First-principles data

Q: What does HSE06+D3(BJ) give for TaNbWVS8 (space group Pmm2, orthorhombic)?
A: The theoretical band gap is 0.00 eV.

Q: What does GGA-PBEsol give for Hf2ZrNi4Si4 (space group Immm, orthorhombic)?
A: The theoretical band gap is 0.00 eV.

Q: What does HSE06 give for Mn2Fe2Co2SnSi (space group P-4m2, tetragonal)?
A: The theoretical band gap is 0.00 eV.

Task: estimate the HSE06 result for a neutral vacancy on the gold sublattice (14-fold site) in BaAu8Cu4 (space group C2/m, monoclinic) (26-atom cell, μ_i = μ_i(pure element)) (remark: doubtful: it includes the strain energy of another functional's geometry).
Answer: formation energy 0.50 eV

Task: estimate the SOGGA result for Sr4SbAsBr2 (space group I-4m2, tetragonal).
Answer: formation energy -1.53 eV/atom

Q: What does GGA-PBEsol give for fluorine incorporated on the chlorine sublattice in a sheet of CdClI (1 out of 12)?
A: The theoretical widest gap near the Fermi level is 2.789 eV and the theoretical gap between filled and empty levels is 2.789 eV.

Task: estimate the GGA-PBEsol result for a (100)-oriented surface of Mo2Sb3 (space group C2/m, monoclinic) (5.9-Å-thick slab).
Answer: surface energy 0.68 J/m2

Task: estimate the r²SCAN result for a neutral vacancy on the scandium sublattice in ScZnIn (space group P6_3mc, hexagonal) (supercell size: 36 atoms).
Answer: density of states within about 0.4 eV of the Fermi level 0.416 states/eV per atom

Q: What does r²SCAN give for CsMnVCl6 (space group P312, trigonal)?
A: The volume is 31.0 Å³/atom.

Q: What does HSE06 give for Rb2AlInAs2O (space group P1, triclinic)?
A: The lattice constant a is 12.42 Å, the lattice constant b is 4.170 Å, the lattice constant c is 8.207 Å, the density is 4.333 g/cm³, the mean distance to the nearest neighbour is 2.445 Å and the mean distance from Al to its nearest neighbour is 1.738 Å.

Q: What does r²SCAN give for Lu substituting for Ru in FeSi-type RuSi (space group P213) (1 in 16)?
A: The lattice constant a is 4.740 Å, the mean distance from the doped site to its 13 nearest neighbours is 2.784 Å and the change in volume per atom is 2.207 %.

Task: estimate the r²SCAN result for a (010)-oriented surface of La4BBrCl4 (space group C2/m, monoclinic) (8.2-Å-thick slab).
Answer: density of states within about 0.2 eV of the Fermi level 0.626 states/eV per atom